First-principles data

We ran HSE06 on Si hopping along O-Si⁴⁺-O at a Si(110)/SiO2 interface, model B (around 9: Si-O-Si 130° and 122°) and found that its E_form vs. the atom in crystalline Si is 3.93 eV, its energy difference for the hop (final minus initial) is -1.61 eV and its migration barrier is 0.65 eV.
We ran HSE06 on the Si⁰–Si²⁺–O migration pathway for gallium at the interface of (001)-oriented silicon with SiO2 (model B, entry 34: Si–Si = 2.34 Å, Si–O–Si = 145°) and found that its E_form vs. the atom in crystalline Si is 2.43 eV, its energy difference for the hop (final minus initial) is -0.02 eV and its migration barrier is 0.72 eV.
When the hydrogen diffusion step along the Si⁰-Si¹⁺-O linkage (entry 29, Si-Si = 2.36 Å, Si-O-Si = 145°) at the thick Si(001)-SiO2 interface of model H is calculated with HSE06, the E_form vs. the atom in crystalline Si is -0.06 eV, the energy difference for the hop (final minus initial) is -0.130 eV and the migration barrier is 0.89 eV.
We ran HSE06 (VASP, on relaxed structures, arrangements: 3) on Cs hop along O–Al–O (Al for Si⁴⁺, a-SiO2, model A, around site 79, θ(Si–O–Si) = 137°, 138°) and found that its E_form vs. the atom in crystalline Si is -12.13 eV.
When phosphorus migrating along Si⁰-Sn-O at the tin-substituted Si²⁺ site of the interface between (001)-oriented silicon and SiO2 (structure A, entry no. 32, 2.36 Å Si-Si bond, 142° Si-O-Si angle) is calculated with HSE06 (CP2K, on relaxed structures, mesh: 1, relaxer: hse06), the E_form vs. the atom in crystalline Si is 0.26 eV.
We ran r2SCAN (VASP, on a learned potential's structure, mesh: 2, spin orbit: False) on S hopping along Si⁰-Si²⁺-Ge(for O) at a Si(001)/SiO2 interface, model B (entry 45: Si-Si 2.33 Å, Si-O-Si 149°) at +0.4% strain and found that its E_form vs. the atom in crystalline Si is -1.21 eV.
When S hopping along Si¹⁺-O-Si²⁺ at a Si(001)/SiO2 interface, model A (across 13: Si-O-Si 141°) is calculated with HSE06, the E_form vs. the atom in crystalline Si is -0.06 eV, the energy difference for the hop (final minus initial) is 0.360 eV and the migration barrier is 1.05 eV.
We ran HSE06 (CP2K, on relaxed structures, arrangements: 3) on boron diffusion via Si³⁺-O-Si⁴⁺ across site 5 (Si-O-Si bond angle of 137°) in model B of the SiO2/Si(001) interface and found that its E_form vs. the atom in crystalline Si is 1.97 eV.
We ran HSE06 (VASP, on relaxed structures, force limit: 0.015) on the P diffusion step along O-Si⁴⁺-O (site 113, θ(Si-O-Si) = 148°, 147°) in an amorphous SiO2 network with a V_O defect and found that its E_form vs. the atom in crystalline Si is 3.21 eV.
When P hopping along Ge(for Si¹⁺)-O-Si⁴⁺ at a Si(111)/SiO2 interface, model A (across 35: Si-O-Si 151°) is calculated with HSE06 (CP2K, on relaxed structures, mesh: 1, spin orbit: False), the E_form vs. the atom in crystalline Si is 1.49 eV.
When the oxygen atom migrating along the Si⁰–Si⁺–O linkage at the (001) Si–SiO2 boundary (entry 16 of model A, Si–Si = 2.34 Å, Si–O–Si = 139°) is calculated with r2SCAN (CP2K, relaxed, arrangements: 3), the E_form vs. the atom in crystalline Si is -0.36 eV.
We ran HSE06 on B hopping along Si⁰-Ge(for Si²⁺)-O at a Si(001)/SiO2 interface, model A (entry 32: Si-Si 2.36 Å, Si-O-Si 142°) at -5.0% strain and found that its E_form vs. the atom in crystalline Si is 3.20 eV and its energy difference for the hop (final minus initial) is -0.720 eV.
When Si hopping along O-Sn(for Si⁴⁺)-O at a Si(110)/SiO2 interface, model D (around 16: Si-O-Si 129° and 152°) at +2.0% strain is calculated with HSE06, the E_form vs. the atom in crystalline Si is 0.84 eV.
We ran r2SCAN (VASP, relaxed, arrangements: 3) on Be hopping along O-Ge(for Si⁴⁺)-O in amorphous SiO2, model E (around 141: Si-O-Si 164° and 120°) and found that its E_form vs. the atom in crystalline Si is -0.85 eV.
We ran HSE06 on the hydrogen atom moving along the As–Si⁴⁺–CH2 linkage, with arsenic in place of one oxygen atom and CH2 in place of another, in model E of amorphous SiO2 (around site 31, Si–O–Si bond angles of 120° and 120°) and found that its E_form vs. the atom in crystalline Si is -2.55 eV and its migration barrier is 2.68 eV.
When As hopping along Si³⁺-O-Si⁴⁺ at a Si(110)/SiO2 interface, model A (across 4: Si-O-Si 129°) is calculated with HSE06, the E_form vs. the atom in crystalline Si is 3.00 eV, the energy difference for the hop (final minus initial) is 0.220 eV and the migration barrier is 0.55 eV.
We ran r2SCAN (VASP, relaxed, arrangements: 3) on the O–Si(IV)–O diffusion step for germanium at the model D interface between Si(110) and SiO2 (around site 16, with Si–O–Si angles of 129° and 152°) and found that its E_form vs. the atom in crystalline Si is 3.57 eV.
We ran HSE06 (CP2K, on relaxed structures) on carbon diffusion via Si⁰-Si³⁺-O in Si(110)/SiO2 interface model H (entry 17, d(Si-Si) = 2.34 Å, ∠Si-O-Si = 129°) and found that its E_form vs. the atom in crystalline Si is 1.99 eV.
When H hopping along P(for O)-Si⁴⁺-O in amorphous SiO2, model E (around 40: Si-O-Si 123° and 119°) is calculated with HSE06, the E_form vs. the atom in crystalline Si is -3.14 eV, the energy difference for the hop (final minus initial) is 1.87 eV and the migration barrier is 2.27 eV.
We ran HSE06 on the Si jump via Si(0)–Ge_Si–O, with Ge at the Si(III) position, in (110) Si/SiO2 interface model D (entry no. 28: r_Si–Si = 2.34 Å, θ_Si–O–Si = 139°) and found that its E_form vs. the atom in crystalline Si is 3.66 eV, its energy difference for the hop (final minus initial) is 0.670 eV and its migration barrier is 0.88 eV.
We ran r2SCAN (VASP, on a learned potential's structure, mesh: 2) on Si diffusion via Si⁰-C-O (C on the Si⁺ site) in SiO2/Si(110) interface model G (entry 55, d(Si-Si) = 2.34 Å, ∠Si-O-Si = 150°) at strain ε = +1.0% and found that its E_form vs. the atom in crystalline Si is 2.72 eV.
When Ge hopping along Si²⁺-O-C(for Si³⁺) at a Si(110)/SiO2 interface, model D (across 12: Si-O-Si 134°) is calculated with r2SCAN (VASP, relaxed, arrangements: 3, cutoff ev: 600, force limit: 0.015, mesh: 3), the E_form vs. the atom in crystalline Si is 2.42 eV.
We ran HSE06 on antimony diffusion along the Si³⁺–O–Si⁴⁺ bridge (no. 5, bond angle 131°) in SiO2/Si(110) interface model A and found that its E_form vs. the atom in crystalline Si is 1.53 eV.
We ran HSE06 on B jump around site 27 at Si(001)/SiO2 (model B, path Se→Si⁴⁺→O, Se on one O site, Si-O-Si = 153°, 144°) and found that its E_form vs. the atom in crystalline Si is 1.86 eV, its energy difference for the hop (final minus initial) is 1.34 eV and its migration barrier is 2.92 eV.
We ran HSE06 on N hopping along O-Si⁴⁺-O in amorphous SiO2, model A (around 59: Si-O-Si 133° and 174°) at +4.5% strain and found that its E_form vs. the atom in crystalline Si is 2.55 eV and its energy difference for the hop (final minus initial) is 1.16 eV.
When Pt hopping along O-Si⁴⁺-O at a Si(110)/SiO2 interface, model G (around 18: Si-O-Si 137° and 153°) at -0.1% strain is calculated with HSE06, the E_form vs. the atom in crystalline Si is 2.24 eV, the energy difference for the hop (final minus initial) is 1.48 eV and the migration barrier is 2.86 eV.
When Na migration along Si²⁺-O-Si⁴⁺ at the Si(001)/SiO2 interface (model A, across site 15, Si-O-Si angle 142°) is calculated with HSE06 (VASP, on relaxed structures, arrangements: 3), the E_form vs. the atom in crystalline Si is -2.75 eV.